DFT results

vacuum-separated ZrO2 (101) slab containing 3 cation planes and constructed from the non-centrosymmetric orthorhombic structure (space group Pca2_1), uncapped clean surfaces, c-axis polar, sides named for the polarization inherited from the bulk on cutting by HSE06 on r²SCAN+rVV10 geometries (remark: not checked against measurements; the film left that phase as it relaxed, and what it became depends on the search) → surface excess energy per unit area relative to the parent crystal, averaged over both sides 1.441 J m-2, energy above the bulk monoclinic (P21/c) polymorph 1174.4 meV per cation, vacuum level step across the film (positive-polarization side minus negative-polarization side) 0.00 eV
vacuum-separated HfO2 (011) slab containing 12 cation planes and constructed from the non-centrosymmetric orthorhombic structure (space group Pca2_1), polar axis ∥ c, adsorbate-free by r²SCAN+rVV10 (remark: not checked against measurements; includes the effect of the field from its faces' net charge; it may have no barrier to the lower form; only metastable) → surface excess energy per unit area relative to the parent crystal, averaged over both sides 2.402 J m-2, energy above the bulk monoclinic (P21/c) polymorph 508.8 meV per cation, excess energy over the most stable geometry identified for the same slab 86 meV per cation
vacuum-separated Hf0.5Zr0.5O2 (011) slab containing 3 cation planes and constructed from the non-centrosymmetric orthorhombic structure (space group Pca2_1), polar axis: c, ordering: alternate Hf and Zr planes, adsorbates: none, face labels: by as-cut polarization by LDA on r²SCAN+rVV10 geometries (remark: not checked against measurements; the film left that phase as it relaxed, and what it became depends on the search) → surface excess energy per unit area relative to the parent crystal, averaged over both sides 1.671 J m-2, energy above the bulk monoclinic (P21/c) polymorph 1346.5 meV per cation, vacuum level step across the film (positive-polarization side minus negative-polarization side) -1.31 eV
free-standing θ-Al2O3(-201) slab (C2/m) with 2 cation layers, orientation given in the axes of a 11.8 × 2.9 × 5.6 Å cell, both faces clean by LDA on r²SCAN+rVV10 geometries (remark: not checked against measurements; the film left that phase as it relaxed, and what it became depends on the search) → surface excess energy per unit area relative to the parent crystal, averaged over both sides 1.161 J m-2, energy relative to the bulk α (corundum, R-3c) phase 872.7 meV per cation, absolute value of the vacuum-level discontinuity across the film 1.56 eV
a free-standing (0001) film of 5 cation layers cut from wurtzite (P63mc) GaN, bare by LDA on r²SCAN+rVV10 geometries (remark: not checked against measurements; unsure, as the film's gap is nearly or fully closed in r2SCAN+rVV10; includes the effect of the field from its faces' net charge; it may have no barrier to the lower form; only metastable) → surface excess energy per unit area relative to the parent crystal, averaged over both sides 3.168 J m-2, total energy with respect to the bulk wurtzite structure (space group P63mc) 694.6 meV per cation
free-standing wz-AlN(0001) (bulk space group P6_3mc, thickness of 6 cation layers), (2×2) surface cell, NH2⁻ on the positive face and H⁺ on the negative face, 4 of each added per 33 Å² by r²SCAN+rVV10 (remark: not checked against measurements; unsure, as the film's gap is nearly or fully closed in r2SCAN+rVV10; includes the effect of the field from its faces' net charge) → surface excess energy per unit area relative to the parent crystal and gaseous NH3 at 0 K, averaged over both sides 0.984 J m-2, energy relative to bulk wurtzite (P63mc) and isolated NH3 at 0 K 170.6 meV per cation, formation energy per pair of surface charges from the clean film and NH3 (negative when energetically favoured) -3.139 eV